Compound	System	Method	Remark	Result
the reaction CH3OH* → CH2OH* + H* on Mo(110) precovered with 6.2 Br per nm²	1.12 nm² cell	harmonic transition-state theory on r2SCAN+rVV10//rev-vdW-DF2	the same calculation in rev-vdW-DF2 missed its lab check on clean surfaces' barriers; any barrier to entering the layer is left out	log10 of the unblocked reaction probability per gas-surface encounter at 300 °C (no blocking by the layer) -4.6
the reaction O2* → 2 O* on Rh(111) precovered with 3.0 CH2CHCH2 per nm²	1.01 nm² cell	harmonic transition-state theory on rev-vdW-DF2	this method missed its lab check on clean surfaces' barriers; any barrier to entering the layer is left out	log10 of the unblocked reaction probability per gas-surface encounter at 300 °C (no blocking by the layer) 0.0
RuO4* → RuO3* + O* on Ru(0001) precovered with 11.8 Si/nm²	1.02 nm² cell	harmonic transition-state theory on r2SCAN+rVV10//rev-vdW-DF2	the same calculation in rev-vdW-DF2 missed its lab check on clean surfaces' barriers; the layer has a lower arrangement that the search missed; the barrier may be too high, as the path starts above the reactants' lowest state; the saddle has no imaginary mode on a rigid slab; the surface itself rearranges; the layer rearranges into a lower form than its reference; may be too fast, as any rise to the separated fragments isn't counted	log10 of the reaction probability per incident gas molecule at 300 °C 0.0